{"compound": "an uncharged 180° domain wall in a CuInP2S6-type monolayer of CuAlP2S6", "system": "started between two rows of mobile ions, two walls per 2 cells", "method": "r2SCAN+rVV10", "remark": "not checked against measurements; the wall may be at a saddle, and functionals differ widely", "wall energy (negative if stripes are preferred) [meV/Å]": -14.15, "peak polar displacement between the walls as a share of the uniform layer's": 1.05}